DFT results

CF₃CCHC(CF₃)O adsorbed on Al-terminated theta-CuAl₂(001); rev-vdW-DF2 (remark: the surface itself rearranges; some starts fell apart, so it may be short-lived); shortest O-Al distance (adsorbate O, surface Al) 1.88 Å; shortest C-Al distance (adsorbate C, surface Al) 2.02 Å; O–C bond distance in the adsorbate 1.50 Å; longest intra-adsorbate C-C bond length 1.52 Å; longest carbon-fluorine bond length in the adsorbate 1.38 Å
the gas-phase dissociative electron attachment e⁻ + CuH(acac) → Cu(acac) + H⁻, acac: acetylacetonato; ωB97M-V//ωB97X-D3(BJ) (remark: not checked against measurements); minimum energy thermochemically required for the reaction at 0 K 1.11 eV
aqueous reaction HOOCCOOH + In(OH)2(OGa(OH)2(H2O))(H2O) → In(OH)2(OC(O)(C(O)(OH)))(H2O) + Ga(OH)3(H2O), in pure water, 1 M undissociated molecules, continuum solvation only; PBE0-D3(BJ)/SMD//B3LYP-D4 (remark: checked against only a few measurements); ΔG at 25 °C -7.3 kJ mol⁻¹
gaseous WSF3, name: trifluorosulfidotungsten; binary-encounter-Bethe (BEB) theory on Hartree-Fock orbitals with an ωB97M-V threshold (remark: not checked against measurements; Hartree-Fock's electronic state may differ from DFT's); total ionization cross section at an incident electron energy of 10 eV 0.0765 Å²; total ionization cross section at an incident electron energy of 12 eV 0.279 Å²; total ionization cross section at an incident electron energy of 15 eV 1.10 Å²; total ionization cross section at an incident electron energy of 20 eV 2.57 Å²; total ionization cross section at an incident electron energy of 30 eV 5.55 Å²; total ionization cross section at an incident electron energy of 50 eV 8.35 Å²
gas-phase dissociative electron attachment e⁻ + GaMeBr → GaMe + Br⁻; PBE0-D3(BJ)//ωB97X-D3(BJ) (remark: not checked against measurements); minimum energy thermochemically required for the reaction at 0 K -0.77 eV
diamond cubic Si (Fd-3m), Zn on Si's site next to interstitial C, charge -1, spin 1/2, about C2v symmetry, nucleus: Si with 1 Zn at 2.29 Å and 3 Si at 2.32 to 2.33 Å, 3.5 Å from the atom with the most spin, mean of 2 alike; DFT-HSE06 (remark: a lower, rearranged state exists); Voronoi spin population of the atom 0.035 electrons; net s-electron spin within the atom's projector augmented-wave sphere 0.006 electrons; p contribution to the site's PAW-sphere spin magnetisation 0.013 electrons
hydroxylated (101) surface of α-cristobalite SiO₂, 4.9 OH nm⁻², all single silanols, reaction O-SiH2(NEt2)* + O → O-SiH(NEt2)* + OH (hydrogen abstraction by a radical; following O-H* + SiH2(NEt2)2 → O-SiH2(NEt2)* + HNEt2; the grafted Si is bonded to one O of the surface), A = 1.63 nm² per surface cell; ωB97M-V//r2SCAN+rVV10 (remark: not checked against measurements; the path was followed in a higher electronic state); reaction energy from separated reactants to adsorbed products, before desorption -6.50 eV; product desorption energy 6.21 eV
β-Ga₂O₃ (#12), nickel incorporated on the gallium sublattice (Ni_{Ga}), charge 0, spin 1/2, on the Ga site with 6 O at a mean 2.00 Å, about C1 symmetry, nucleus: Ni with 6 O at 1.89 to 2.12 Å, part of the defect and with the most spin; r2SCAN on HSE06 geometries; Voronoi spin population of the atom 0.876 electrons
bare W(110) surface, reaction [C5H7O2]* + HfI4 → I* + [C5H7O2]HfI3* at a full inhibitor layer of acetylacetone (enol) (bound by Hacac → C5H7O2* + ½ H2; 2.7 per nm²), A = 1.48 nm² per cell; r2SCAN+rVV10; Hf–O distance between the reacting atoms in the transition state 2.85 Å; Hf–I distance between the reacting atoms in the transition state 2.75 Å; I–W distance between the reacting atoms in the transition state 2.92 Å
O vacancy occupied by two H in amorphous Ga-Zn oxide with Ga:Zn = 1:5, Fermi level at the conduction-band minimum, relative to ½O₂ and ½H₂; HISS (remark: a learned potential made the glass; not checked against measurements); formation energy spread (1σ) over sites at charge +2 0.36 eV; formation energy spread (1σ) over sites at charge 0 0.69 eV
hydrogenated amorphous silicon nitride (SiN:H) with 20% H (modelled as Si44N62H26), one CO2 molecule, at one cell's lowest site, centred 2.61 Å from the nearest atom of the undisturbed glass, closest contact O to H 2.14 Å; r2SCAN on r2SCAN+rVV10 geometries (remark: not checked against measurements; the glass is a bond-switching model; for the intact gas, which may also react with the glass); binding energy of the dissolved species in the host (free gas as zero, negative if bound) -0.32 eV
gaseous Rh(PH3), name: (phosphine)rhodium; B2GP-PLYP-D3(BJ)//ωB97X-D3(BJ) (remark: not checked against measurements; a ground state's spin is unsure; more diffuse functions might bind the anion more); adiabatic EA 0.32 eV; anion vertical electron detachment energy (VEDE) 0.32 eV
amorphous InGaZnO4 of low density (4.75 g/cm³), Ga atom (bonded to 4 O; 3.19 Å from the defect) at interstitial H (charge -1; as H on metal; nearest metals In at 1.9 Å, In at 1.9 Å, Ga at 3.2 Å, Ga at 3.2 Å and Zn at 3.3 Å); DFT-r2SCAN (remark: such values missed their lab check; a learned potential made the glass; usually not the lowest form at this charge; includes a lasting rearrangement of the glass); ⁷¹Ga NMR quadrupolar coupling parameter C_Q 16.2 MHz; electric field gradient asymmetry parameter 0.70
TiN (100), bare, reaction MoO2Cl2 → MoO2Cl* + Cl* at a full inhibitor layer of acetylacetone (enol) (bound by Hacac → C5H7O2* + ½ H2; 3.4 per nm²), A = 1.78 nm² per cell; optB88-vdW//r2SCAN+rVV10 (remark: not checked against measurements); ETS relative to the separated reactants 0.34 eV; ΔETS, inhibited minus uninhibited surface, each at its best site 3.82 eV; reaction energy from the separated reactants to the adsorbed products -0.87 eV
SiO₂ layer on the 4H-SiC(112̄0) surface, O atom (bonded to 3 Si at 1.81 to 1.85 Å; 4.5 Å from the defect's centre; 0.5 Å into the amorphous SiO2 from the interface) at an O vacancy (charge +1; spin moment 1 μB; 0.6 Å into the amorphous SiO2 from the interface) in a stack; PBEsol ΔSCF on HSE06 geometries (remark: atoms' shifts narrowly missed their lab check; one small model of the interface); initial-state (IS) core-level shift ΔEIS of O 1s, with the mean binding energy inside the defect-free amorphous SiO₂ taken as zero 2.81 eV; final-state term in ΔEB(O 1s), taking the interior mean of the defect-free amorphous SiO₂ as zero -1.35 eV
2H-WS2 (P63/mmc) with As on 2.08% of the S sites (7.7×10²⁰ cm⁻³), bulk layered crystal, periodic array of neutral dopants, at the undoped r2SCAN+rVV10 lattice, no spin-orbit coupling; r2SCAN on r2SCAN+rVV10 geometries (remark: not checked against measurements); εv − εF 0.403 eV; energy difference between the conduction band edge and the Fermi level (Ec − EF) 1.495 eV